First-principles data

1. TiSi2(001) (C54, bare) vs. SiO2 (amorphous, 4.1 OH/nm²), initial uptake of (cyclopentadienyl)tris(dimethylamido)hafnium with no inhibitor, precursor at 10 Pa: transition-state theory on r2SCAN+rVV10 (no better than guessing on published processes) (remark: this method missed its lab check on sticking probabilities; first steps on ideal surfaces, not a film's selectivity; one patch of a glass that a learned potential made; the limits are for a further step that takes 1 s or no time; the slab has a lower form; this approach missed its lab check on selectivity; uptake on TiSi2(001) may be too high) lower limit of log10 of the uptake rate on TiSi2(001) over that on SiO2 (350 °C) -1.8, upper limit of log10 of the uptake rate on TiSi2(001) over that on SiO2 (350 °C) 0.0